DFT results

1. AlO2H(100) (Pnma) on ZnTe(100) (F-43m): r²SCAN+rVV10 work per unit area to separate the interface into two free surfaces 0.503 J m⁻², shortest film–substrate distance 2.10 Å, potential step due to the interface dipole -0.972 eV
2. BaCu2O2(001) (I41/amd)/Si(100) (Fd-3m), coincidence cell 2: r²SCAN+rVV10 with HSE06 band edges VBO (BaCu2O2 relative to Si) -1.08 eV, CBO (BaCu2O2 relative to Si) 0.386 eV